Simulation summary

PBE run on lanthanum orthoferrite (LaFeO₃) [R3̄c], Cd-on-La substitution, doped with 25% cadmium finished: density of states within about 0.4 eV of the Fermi level = 0.449 states/eV per atom, spin polarisation near the Fermi level = -54.69 %, net spin moment of the cell = 12.85 μB, largest spin moment on one atom = 2.873 μB
PW91 run on TaWAl10 [P312] (remark: doubtful) finished: density of states within about 0.4 eV of the Fermi level = 0.283 states/eV per atom
PBE run on Hf2WTi2C5 [R3m] finished: density of states within about 0.4 eV of the Fermi level = 0.236 states/eV per atom
r2SCAN+SOC run on ordered Mo₀.₇₅W₀.₂₅GeSi [I4mm] finished: density of states within about 0.4 eV of the Fermi level = 0.137 states/eV per atom